First-principles data

DFT-PBE run on beta-FeB (space group No. 62), (100) in-plane biaxial strain of -2.4% finished: longest Fe–neighbour distance in the first coordination sphere = 2.186 Å, strain along the (100) plane normal = 2.848 %
DFT-PBEsol run on Fe3CoPt3Ni5 (space group No. 25) finished: longest Fe–neighbour distance in the first coordination sphere = 2.572 Å
DFT-PBE run on MnFePdNi5 (space group Amm2), -3.6% uniaxial strain along [010] finished: longest Fe–neighbour distance in the first coordination sphere = 2.640 Å, strain averaged over the two transverse directions = 1.434 %
DFT-PBEsol run on SrFe2P4O14 (space group No. 2), (001) in-plane biaxial strain of -3% (remark: not the ground state) finished: longest Fe–neighbour distance in the first coordination sphere = 2.098 Å, strain along the (001) plane normal = 2.797 %
DFT-PBEsol run on Fe3Ni3C2 (space group No. 5), uniaxial strain ε = -3% along [001] finished: longest Fe–neighbour distance in the first coordination sphere = 1.884 Å, strain averaged over the two transverse directions = 1.084 %
DFT-r2SCAN run on CrFePtNi (space group No. 25), (100) in-plane biaxial strain of +0.75% finished: longest Fe–neighbour distance in the first coordination sphere = 2.842 Å, strain along the (100) plane normal = -0.443 %
rev-vdW-DF2 run on FeNiSSe (space group No. 25), (001) in-plane biaxial strain of -2% finished: longest Fe–neighbour distance in the first coordination sphere = 2.551 Å, strain along the (001) plane normal = 2.013 %
DFT-PBE run on FeNiB2 (space group Amm2), +1.5% uniaxial strain along [100] finished: longest Fe–neighbour distance in the first coordination sphere = 2.163 Å, strain averaged over the two transverse directions = -0.517 %
DFT-PBE run on MnFeGa2F10 (space group No. 12), (001) in-plane biaxial strain of +1.5% finished: longest Fe–neighbour distance in the first coordination sphere = 1.917 Å, strain along the (001) plane normal = -1.849 %
DFT-PBE run on FeCo7 (space group Fmmm), -3% biaxial strain in the (010) plane finished: longest Fe–neighbour distance in the first coordination sphere = 2.513 Å, strain along the (010) plane normal = 3.666 %
DFT-PBEsol run on MnFePtNi (space group No. 47), (100) in-plane biaxial strain of -1% (remark: not the ground state) finished: longest Fe–neighbour distance in the first coordination sphere = 2.582 Å, strain along the (100) plane normal = 1.105 %
DFT-PBE run on FeNi5O6 (space group No. 12), (001) in-plane biaxial strain of +1% (remark: not the ground state) finished: longest Fe–neighbour distance in the first coordination sphere = 2.153 Å, strain along the (001) plane normal = -1.133 %
DFT-PBE run on MnFe4Co3 (space group No. 35), (001) in-plane biaxial strain of -0.75% finished: longest Fe–neighbour distance in the first coordination sphere = 2.476 Å, strain along the (001) plane normal = 0.525 %
DFT-PBE run on Fe2SSe (space group P21/m), -3% uniaxial strain along [100] finished: longest Fe–neighbour distance in the first coordination sphere = 2.728 Å, strain averaged over the two transverse directions = 1.114 %
DFT-PBEsol run on Fe2Co3Ni3 (space group No. 69), uniaxial strain ε = -4.5% along [010] finished: longest Fe–neighbour distance in the first coordination sphere = 2.512 Å, strain averaged over the two transverse directions = 1.938 %
DFT-PBEsol run on FeNi7 (space group No. 65), uniaxial strain ε = -1.2% along [001] finished: longest Fe–neighbour distance in the first coordination sphere = 2.458 Å, strain averaged over the two transverse directions = 0.344 %